freestanding ZrO₂ membrane with (101) faces and 5 cation layers, derived from the tetragonal P42/nmc polymorph, planes indexed in a 3.6 × 3.6 × 5.2 Å lattice, strained by +1.5% along both in-plane axes, bare surfaces / one-shot HSE06 on r²SCAN+rVV10 orbitals and geometries (remark: not checked against measurements) / energy of the equally strained crystal that it was cut from relative to the bulk monoclinic (P21/c) phase without strain: 108.2 meV per cation